Simulation summary

ωB97M-V/C-PCM//B3LYP-D4 run on aqueous VO(OH)2-OVO(OH)2 + HF2⁻ reaction (V–O cleavage, V2O5 cluster model), 3 added explicit waters, c(etchant) = 1 mol/L, via initial addition of the new group to the metal (remark: this method missed its lab check; the metal has fewer neighbors than in many solids, so may react far more easily than its film; the metal may hold too few waters; ωB97M-V's barriers on metals are below measured ones; forms with a further bridge, which can be much lower, were left out) finished: maximum Gibbs energy rise from the reactants or any minimum to a later transition state at 25 °C = 31.9 kJ mol⁻¹, log₁₀(k_TST/s⁻¹) per bond (25 °C, [etchant] = 1 M) = 7.2
r2SCAN on HSE06 geometries run on diamond cubic Si, beryllium interstitial (Be_i), charge +1, spin 1/2, about D3d symmetry, nucleus: Si with 1 Be at 2.30 Å and 4 Si at 2.35 to 2.43 Å, 2.3 Å from the atom with the most spin, mean of 6 alike (remark: the isotropic part lacks core polarization) finished: isotropic part of the ²⁹Si hyperfine tensor = 9.06 MHz, axial component b of the ²⁹Si hyperfine tensor (A∥ = a + 2b) = -1.21 MHz
r2SCAN molecular dynamics run on pristine Pt(111) after an uptake of 1.2 Cl atoms nm⁻², recoil ejection of Cl from the surface, outermost surface Cl, 3-fold coordinated to Pt, kicked straight out along the normal, lateral cell area 0.80 nm², 0 K (remark: not checked against measurements; r2SCAN probably overstates the slab's magnetism) finished: outward kinetic energy of the emitted chlorine atom far from the surface, estimated for a recoil of 3.014 eV = 0.06 eV, outward kinetic energy of the emitted chlorine atom far from the surface, estimated for a recoil of 4.402 eV = 1.47 eV
transition-state theory on HSE06-D3(BJ)//r2SCAN+rVV10 run on H-capped InP(001)-2×2, reaction In(CH3)3(g) + H* → In(CH3)2* + CH4(g) (exchange with a surface group; the molecule's C atom bonds to the surface group's H atom, and the rest of the molecule stays on the surface) at a surface P atom, 1 H atom per dimer, A_cell = 1.39 nm² (remark: not checked against measurements) finished: log10 of the rate in s⁻¹ per unoccupied site for gas-phase reactant at 1 Torr crossing the barrier at 400 °C = 1.8, log10 of the rate in s⁻¹ per unoccupied site for gas-phase reactant at 1 Torr crossing the barrier at 550 °C = 1.6, log10 of the rate in s⁻¹ per unoccupied site for gas-phase reactant at 1 Torr crossing the barrier at 700 °C = 1.4, lg(k/s⁻¹), adsorbed state → TS, at 400 °C = 6.1, lg(k/s⁻¹), adsorbed state → TS, at 550 °C = 7.2, lg(k/s⁻¹), adsorbed state → TS, at 700 °C = 8.0
r2SCAN-D4//ωB97X-D3(BJ) run on product complex of the gas-phase reaction CoCp2 + SiF(OSiH3)3 → CoCpF + Si(OSiH3)3(cyclo[CHCHCHCHCH]), doublet; second reactant: a molecular model of a fluoride; surface modeled: silica (remark: not checked against measurements) finished: H − H(separated reactants) at 298 K = 126.1 kJ mol⁻¹
B2GP-PLYP-D3(BJ)//ωB97X-D3(BJ) run on the gas-phase dissociative ionization e⁻ + TeMe(SMe) → TeMe + SMe⁺ (rearranged) + 2 e⁻ (remark: not checked against measurements) finished: thermodynamic threshold energy at 0 K = 10.02 eV
DFT-PBEsol run on perovskite-type PbTiO3, (110) film at -2% biaxial strain, space group Pm, pseudocubic axes a ≤ b, single domain at 0 K and fixed strain (remark: the same calculation in r2SCAN+rVV10 missed its lab check; the cell is polar, so this may be a frozen ferroelectric's response) finished: average static dielectric constant = 161, zero-frequency dielectric constant for E ⊥ film plane = 69.4, static κ along the a axis = 152, static κ along the b axis = 40.8, εc(0) = 290
DFT-r2SCAN run on MoSi2 (space group I4/mmm), Si on Mo's site paired with one Mo vacancy (remark: this method missed its lab check on diffusion in compounds; may not be converged with the cell's size) finished: effective defect formation energy in the stoichiometric compound at 300 °C = 6.00 eV
HSE06 on r2SCAN+rVV10 geometries run on tetragonal (P42/nmc) Hf0.5Zr0.5O2 with Sn on 6.25% of the cation sites, clamped to the polar phase's (111) plane at +2% biaxial strain, in its own lowest orientation, one quasi-random Hf15Zr15Sn2O64 cell (remark: the same calculation in r2SCAN+rVV10 missed its lab check; the tetragonal cell is distorted, and is tetragonal only on average) finished: energy difference from the polar Pca2_1 film, E − E_film(Pca2_1) = 25.1 meV per formula unit
DFT-r2SCAN run on Ge dangling bond (backed by three Ge) with added F near the interface of GeO2 on Ge(001) (model 2), distance from interface 2 into the Ge: 0.0 Å (remark: one site in one model; the site was built around H, so may be tight; a lower structure may be missing; not checked against measurements) finished: E(products) − E(reactants) for passivation by atom exchange with molecular F2, with εF at germanium midgap = -3.27 eV, passivation energy with HF, releasing 1/2 H2 (negative if exothermic, Fermi level at Ge midgap) = -0.45 eV
r2SCAN+rVV10 run on clean Mo(110) surface, band of the antisymmetric stretch of H bonded to Mo and Si (mixed with the symmetric stretch of H bonded to Mo and Si; one mode per cell) at the reacting site after the step SiH3* → SiH2* + H* (earlier: SiH4 dissociates at its bond to H), lateral cell size 1.1 nm² (remark: not checked against measurements; the product may have lower forms) finished: absolute IR intensity A per cell (E-field perpendicular to the surface) = 1.0 km/mol
r2SCAN+rVV10 run on bare θ-TaN(0001), ending in Ta, surface Ta atom (bonded to 3 N, and to O and 2 C of the adsorbate; 0.1 Å above the adsorbate-free surface's top heavy atom) beside reacted Mo(CO)6 (split into C5MoO5 (on Ta) and CO (on Ta)), adsorbed at an areal density of 1.12/nm² (remark: the surface is metastable, as it has a lower form; other products may be lower) finished: minimum bond distance r_min(Ta–N) = 2.22 Å, longest Ta–N bond length = 2.32 Å, Ta–O(ads) bond length = 2.21 Å, min. Ta-C bond length (C in adsorbate) = 2.25 Å, largest Ta(surface)–C(adsorbate) bond distance = 2.27 Å
PBEsol on HSE06 geometries run on alpha-Al2O3, carbon dopant on an aluminum site adjacent to a lanthanum dopant on an aluminum site (C_Al–La_Al), charge 0, spin 1/2, about C1 symmetry, nucleus: Al with 6 O at 1.83 to 1.98 Å, 2.67 Å from the atom with the most spin (remark: the isotropic part lacks core polarization) finished: isotropic component of the aluminum-27 hyperfine interaction = 33.6 MHz, ²⁷Al anisotropic hyperfine constant b (A∥ = a + 2b) = 2.30 MHz
rev-vdW-DF2 run on OH-terminated α-cristobalite SiO2(101) with 4.9 single Si-OH groups per nm², band of the Si-O stretch of O bonded to Hf and Si (mixed with the Hf-O stretch of O bonded to Hf and Si; the higher in wavenumber of 2 such; one mode per cell) at the reacting site after the step Hf-O-H* + SiMe3(NMe2) → Hf-O-SiMe3* + HNMe2 (earlier: HfCl4 binds at O-H and loses Cl as HCl, then H2O replaces the grafted group's Cl with OH, releasing HCl (three times)), lateral cell size 1.6 nm² (remark: such values missed their lab check in r2SCAN+rVV10; another conformer than in r2SCAN+rVV10; the product may have lower forms) finished: harmonic wavenumber = 1031 1/cm
r2SCAN+rVV10 run on Sc on S's site in free-standing monolayer 2H-MoS2 finished: stable defect charge q (EF = midgap) = 0.00 e
binary-encounter-Bethe (BEB) theory on G0W0 levels//ωB97X-D3(BJ) run on gaseous SbCl2(OiPr), name: dichloro(isopropoxo)antimony (remark: not checked against measurements) finished: electron-impact TICS at 12 eV = 0.421 Å², electron-impact TICS at 15 eV = 2.91 Å², electron-impact TICS at 20 eV = 7.95 Å², electron-impact TICS at 30 eV = 15.0 Å², electron-impact TICS at 50 eV = 20.4 Å², electron-impact TICS at 70 eV = 21.4 Å²
r2SCAN+rVV10 run on GaN(10-10), initially unterminated, after 3.0 N/nm² were exchanged for 3 F each, lateral cell area of 0.99 nm² finished: no. of broken back bonds (whole cell) = 0
ωB97M-V/SMD//B3LYP-D4 with no outer waters run on [Hg(C2H3N3)2(H2O)3]²⁺(aq), distorted square pyramidal, singlet, ligand bound by 2 ring N, protonated at ring N ×2; ligand, in any protonation state: 1,2,4-triazole (remark: a structure keeps a stray imaginary mode) finished: highest occupied MO energy = -10.996 eV, energy of the lowest unoccupied molecular orbital (which may be diffuse) = 0.364 eV, continuum solvation energy = -783.9 kJ mol⁻¹, dipole moment in the center-of-mass frame = 6.49 D
DFT-PBEsol run on Be-substituted Pbca ZrO2 (antipolar orthorhombic), Be/(all cations) = 3.12%, compensating O vacancy site fraction = 1.56%, -2% biaxial strain relative to the polar phase's (111) plane, lowest-energy orientation for this phase, one Zr31BeO63 SQS cell (remark: not checked against measurements) finished: energy difference from the polar Pca2_1 film, E − E_film(Pca2_1) = -25.6 meV per formula unit
r2SCAN on HSE06 geometries run on cubic O3Y2 (space group Ia-3), germanium dopant on an yttrium site adjacent to interstitial oxygen (Ge_Y–O_i), charge +2, spin 1/2, on the Y site with 6 O at a mean 2.28 Å, about C1 symmetry, nucleus: Y with 6 O at 2.21 to 2.41 Å, 2.33 Å from the atom with the most spin (remark: the isotropic part lacks core polarization) finished: A_iso(⁸⁹Y) = 5.34 MHz, A_dip(⁸⁹Y) (A∥ = A_iso + 2A_dip) = 0.20 MHz
ωB97M-V/SMD//B3LYP-D4 with 12 explicit outer waters run on aqueous-phase [AuBr(H2O)], S = 0 state in a linear coordination environment finished: total IAO charge on the outer water molecules = 0.16 e
RPBE ΔSCF on r2SCAN+rVV10 geometries run on clean Rh(111) surface, surface Rh atom (bonded to 9 Rh, and to Si of the adsorbate; 0.1 Å above the adsorbate-free surface's top heavy atom) beside the adsorbed product of the step SiMe3(NMe2) → SiMe3* + NMe2*, adsorbed at an areal density of 1.01/nm² (remark: its lab check passed, but had no case like this; the product may have lower forms) finished: BE(Rh 3d5/2) relative to the Fermi edge with single-line experimental calibration = 306.99 eV, Rh 3d5/2 binding energy shift relative to the substrate peak = -0.23 eV
DD-PBE0 + transition-state theory with r2SCAN prefactors run on extra H atom placed interstitially in amorphous In-Ga-Sn-Zn oxide with In:Ga:Sn:Zn = 2:1:1:2, model 4 (145 atoms/cell) (remark: a learned potential made the glass; the activation energy is too high, to judge by measurements on In-Ga-Zn oxides) finished: activation energy Ea for diffusion of the defect with charge +1 between 100 and 400 °C = 1.26 eV, lg(D0 / cm² s⁻¹), charge state +1, Arrhenius fit over 100–400 °C = -1.5
ωB97M-V with measured sublimation enthalpies and rev-vdW-DF2's formation energy of the solid run on reaction Co(iPr-dad)2(g) + Al(CH3CH(CH2)CH3)3(g) → CoAl(s) + 3 CH3C(CH2)CH3(g) + 4 CH3CCH(g) + 4 HCN(g) + 15/2 H2(g), iPr-dad: 1,4-diisopropyl-1,4-diazabutadiene (remark: this method missed its lab check) finished: reaction enthalpy at 298 K = 14.63 eV